When a substitutional Cl impurity at the O site adjacent to a substitutional La impurity at the Zr site in monoclinic zirconium dioxide (P2_1/c) (charge +1, spin 1/2, on the O site with 3 Zr at a mean 2.09 Å, about C1 symmetry, nucleus: Zr with 6 O at 2.03 to 2.32 Å and 1 Cl at 2.49 Å, 2.32 Å from the atom with the most spin) is calculated with hybrid DFT (HSE06) (remark: this charge is never the stable one), the ⁹¹Zr quadrupole coupling constant CQ is 63.3 MHz, the quadrupolar asymmetry parameter ηQ is 0.82, the net unpaired spin inside the atomic Voronoi polyhedron is -0.008 electrons, the spin-up minus spin-down s occupation in the atom's PAW sphere is -0.001 electrons and the integrated d spin density inside the atomic PAW sphere is -0.005 electrons.